Computed values

formula  symmetry  functional  result
LaGaF  R-3m, No. 166  r2SCAN  electron eff. mass (ab plane) 0.62 mₑ; effective mass of electrons along the crystallographic c axis 0.58 mₑ
TiTa2O6  C2/m, No. 12  r2SCAN+U shifted to the HSE06 gap  long-wavelength refractive index 3.00; optical dielectric constant 8.98; zero-frequency electronic birefringence Δn(0) 1.159; Δn(589 nm) 0.282; absorption threshold for vertical transitions at α = 1 μm⁻¹ 0.78 eV; calculated absorption onset relative to the band gap 0.07 eV
Ca3Mg7Zn4  C2/m, No. 12  r2SCAN  shear elastic modulus 14.9 GPa; elastic modulus 39.6 GPa; Poisson's ratio ν 0.33; mass per unit volume 2.81 g cm⁻³; bulk modulus of elasticity 38.9 GPa; universal anisotropy factor AU 5.8
Sr2Ca2Bi2Cu3O10  I4/mmm, No. 139  r2SCAN+U  partial DOS of Sr 4d states at EF per eV and Sr atom 0.009; partial DOS of Ca 3d states at EF per eV and Ca atom 0.002; partial DOS of Bi 6s states at EF per eV and Bi atom 0.004; partial DOS of Bi 6p states at EF per eV and Bi atom 0.23; partial DOS of Cu 3d states at EF per eV and Cu atom 0.12; partial DOS of O 2p states at EF per eV and O atom 0.11